Computed values

crystal	symmetry	case	method	remark	result
magnesium oxide	-	Sc_{Mg}-V_{Mg} pair, in the lowest-lying minimum on its diffusion path	DFT (PBEsol)	not checked against measurements	lowest principal value of the elastic dipole tensor for q = -1, E_F = E_VBM (positive = expansive) 3.8 eV; second-largest principal value of the elastic dipole tensor P_ij at q = -1 with the Fermi level at the valence band edge (positive sign for expansion) 4.6 eV; largest principal value of the elastic dipole tensor in charge state -1 with the Fermi level at the VBM (positive for lattice expansion) 5.2 eV
zinc-blende GaAs	F-43m	Zn on Ga's site next to interstitial Li, in its lowest form at each charge	hybrid DFT (HSE06)	-	lowest principal elastic dipole moment at charge 0 (positive sign: defect expands the lattice) 3.1 eV; intermediate eigenvalue of the elastic dipole tensor in charge state 0 (positive for lattice expansion) 3.1 eV; largest eigenvalue of the defect force-dipole tensor at charge 0 (positive when the defect expands the lattice) 3.3 eV
beta-Ga2O3	C2/m	Be on Ga's site next to interstitial H, in its lowest form at each charge	hybrid DFT (HSE06)	the supercell may bias an open shell's anisotropy; not checked against measurements	lowest principal value of the elastic dipole tensor for q = +1, E_F = E_VBM (positive = expansive) -10.3 eV; second-largest principal value of the elastic dipole tensor P_ij at q = +1 with the Fermi level at the valence band edge (positive sign for expansion) -5.8 eV; largest principal value of the elastic dipole tensor in charge state +1 with the Fermi level at the VBM (positive for lattice expansion) -0.1 eV
ferroelectric orthorhombic hafnium oxide	-	S_{O}-V_{O} pair, in the lowest-lying minimum on its diffusion path	DFT (PBEsol)	a rival form or path lies close; not checked against measurements	lowest principal elastic dipole moment at charge 0 (positive sign: defect expands the lattice) -1.9 eV; intermediate eigenvalue of the elastic dipole tensor in charge state 0 (positive for lattice expansion) 7.4 eV; largest eigenvalue of the defect force-dipole tensor at charge 0 (positive when the defect expands the lattice) 19.6 eV
quartz (silica)	P3_221, trigonal	Hf_{Si}-Zr_{Si} pair, most favourable atomic arrangement for each defect charge	DFT (r2SCAN)	the supercell may bias an open shell's anisotropy; depends on the cell's size; not checked against measurements	lowest principal value of the elastic dipole tensor for q = +1, E_F = E_VBM (positive = expansive) -3.2 eV; second-largest principal value of the elastic dipole tensor P_ij at q = +1 with the Fermi level at the valence band edge (positive sign for expansion) 2.7 eV; largest principal value of the elastic dipole tensor in charge state +1 with the Fermi level at the VBM (positive for lattice expansion) 13.7 eV
zinc-blende ZnS	F-43m	Na on Zn's site next to Na on Zn's site, in its lowest form at each charge	DFT (r2SCAN)	not checked against measurements	lowest principal elastic dipole moment at charge 0 (positive sign: defect expands the lattice) 3.4 eV; intermediate eigenvalue of the elastic dipole tensor in charge state 0 (positive for lattice expansion) 13.3 eV; largest eigenvalue of the defect force-dipole tensor at charge 0 (positive when the defect expands the lattice) 14.8 eV
wurtzite beryllium oxide	P6_3mc, hexagonal	Ti_{Be}-V_{Be} pair, in the lowest-lying minimum on its diffusion path	hybrid DFT (HSE06)	a rival form or path lies close; not checked against measurements	lowest principal elastic dipole moment at charge 0 (positive sign: defect expands the lattice) 3.9 eV; intermediate eigenvalue of the elastic dipole tensor in charge state 0 (positive for lattice expansion) 13.9 eV; largest eigenvalue of the defect force-dipole tensor at charge 0 (positive when the defect expands the lattice) 18.4 eV
HZO	Pc, monoclinic	La_{Hf}-N_{O} pair, alloy with ordered site occupancies, energetically preferred defect structure taken separately for each charge	DD-r2SCAN	not checked against measurements	lowest principal value of the elastic dipole tensor for q = +2, E_F = E_VBM (positive = expansive) 16.1 eV; second-largest principal value of the elastic dipole tensor P_ij at q = +2 with the Fermi level at the valence band edge (positive sign for expansion) 23.8 eV; largest principal value of the elastic dipole tensor in charge state +2 with the Fermi level at the VBM (positive for lattice expansion) 32.6 eV